Calculated properties

MACE-MPA-0 (machine-learned potential) gives ZrPt7Si2 (No. 139) a c44 of 69.27 GPa, a νH of 0.347, a longitudinal sound velocity vl (polycrystalline) of 4.461 km/s, an aggregate shear-wave velocity VS of 2.159 km/s and a ΘD (elastic) of 286.7 K.

hybrid DFT (HSE06) gives ordered Cs0.5Rb0.5HCl2 (No. 97) a c44 of 4.41 GPa, a νH of 0.303, a longitudinal sound velocity vl (polycrystalline) of 2.702 km/s, an aggregate shear-wave velocity VS of 1.435 km/s and a ΘD (elastic) of 154.8 K.

SevenNet-l3i5 (machine-learned potential) predicts that PdRuF6 (No. 148) has a c44 of 29.80 GPa, a νH of 0.178, a longitudinal sound velocity vl (polycrystalline) of 2.991 km/s, an aggregate shear-wave velocity VS of 1.872 km/s and a ΘD (elastic) of 255.3 K.

PET-OMat-S (machine-learned potential) gives ZrMnGe (No. 139) a c44 of 82.73 GPa, a νH of 0.259, a longitudinal sound velocity vl (polycrystalline) of 5.488 km/s, an aggregate shear-wave velocity VS of 3.130 km/s and a ΘD (elastic) of 407.0 K.

SevenNet-0 (machine-learned potential) predicts that RuNi2Cu2 (No. 166) has a c44 of 42.56 GPa, a νH of 0.371, a longitudinal sound velocity vl (polycrystalline) of 4.889 km/s, an aggregate shear-wave velocity VS of 2.217 km/s and a ΘD (elastic) of 324.1 K.

PET-OMat-S (machine-learned potential) gives MnFeCoNi (No. 156) a c44 of 96.63 GPa, a νH of 0.185, a longitudinal sound velocity vl (polycrystalline) of 5.818 km/s, an aggregate shear-wave velocity VS of 3.616 km/s and a ΘD (elastic) of 542.4 K. Experiment gives MnFeCoNi (Fm-3m) a Poisson's ratio of 0.22 (polycrystal).

SevenNet-0 (machine-learned potential) predicts that Sc3Ru3Ge2Si (No. 189) has a c44 of 50.04 GPa, a νH of 0.384, a longitudinal sound velocity vl (polycrystalline) of 5.386 km/s, an aggregate shear-wave velocity VS of 2.341 km/s and a ΘD (elastic) of 312.1 K.

EAM (force field) gives Ti2Ni3Cu (No. 164) a c44 of 27.36 GPa, a νH of 0.394, a longitudinal sound velocity vl (polycrystalline) of 4.770 km/s, an aggregate shear-wave velocity VS of 1.993 km/s and a ΘD (elastic) of 282.3 K.

DFT (r2SCAN) gives MgNiO3 (No. 148) a c44 of 103.8 GPa, a νH of 0.273, a longitudinal sound velocity vl (polycrystalline) of 8.343 km/s, an aggregate shear-wave velocity VS of 4.665 km/s and a ΘD (elastic) of 735.7 K.

PET-OMat-S (machine-learned potential) predicts that SrCa2Mg2Ga2 (No. 166) has a c44 of 19.12 GPa, a νH of 0.211, a longitudinal sound velocity vl (polycrystalline) of 4.278 km/s, an aggregate shear-wave velocity VS of 2.587 km/s and a ΘD (elastic) of 278.3 K.

SevenNet-l3i5 (machine-learned potential) gives Ni3Sn2 (R-3m) a c44 of 34.34 GPa, a νH of 0.352, a longitudinal sound velocity vl (polycrystalline) of 4.378 km/s, an aggregate shear-wave velocity VS of 2.090 km/s and a ΘD (elastic) of 279.7 K.

PET-OMat-S (machine-learned potential) predicts that NbAu4 (No. 87) has a c44 of 47.38 GPa, a νH of 0.399, a longitudinal sound velocity vl (polycrystalline) of 3.410 km/s, an aggregate shear-wave velocity VS of 1.399 km/s and a ΘD (elastic) of 180.5 K.